Calculated properties

The (10-11) surface of Mn3Ge2 (space group R-3m) (8.4 Å film) was studied in GGA-PBEsol (remark: doubtful), where its WF equals 4.7 eV.

The (10-11) surface plane of AgAu2Zn4 (space group R-3m, No. 166) (3.7 Å thin film) was studied in r²SCAN+SOC, where its WF equals 3.9 eV.

Within HISS+SOC, the (100) surface of Nb3Ni5Sb5 (space group C2) (13.8 Å film) is found to have a WF of 4.4 eV.

A (010)-oriented slab of MoNb3Ru2 (film thickness ~13 Å, {110}-oriented with respect to the parent cubic axes, Ir in place of the outermost Ru) was studied in r²SCAN, where its WF equals 4.4 eV.

Within r²SCAN+SOC, the (110) surface of In3Te (space group P4/mmm) (13.9 Å film) is found to have a WF of 4.1 eV.

Within r²SCAN, a (10-11) film of PtAg (about 9 Å thick ({20-21} on the underlying hexagonal axes)) is found to have a WF of 4.6 eV.

A (001)-oriented slab of InPd (film thickness ~10 Å) was studied in HSE12s, where its WF equals 4.3 eV.

Within GGA-PBEsol, the (10-10) surface of CaCdPb (space group P-62m) (20.0 Å film) is found to have a WF of 3.2 eV.

The (0 0 1) surface plane of oP10-iron tetraboride (9.0 Å thin film) was studied in GGA-PBEsol, where its WF equals 5.4 eV.

A neutral S-on-Sb antisite (site 3 of 4) in a sheet of Sb4STe5 (20-atom cell) was studied in BLYP (remark: doubtful), where its WF equals 4.7 eV.

The (1 1 0) surface plane of AuGaZr (space group Pnma, No. 62) (6.9 Å thin film) was studied in r²SCAN, where its WF equals 4.1 eV.

Within r²SCAN, the (1 0 0) surface plane of ε1-tricopper germanide (space group Pmmn, No. 59) (8.3 Å thin film) is found to have a WF of 4.8 eV. When Cu3Ge (ε1 (orthorhombic), Pmmn) is measured, the work function is 4.47 eV (film, epitaxial on c-plane sapphire, twinned, average over surface, KPFM).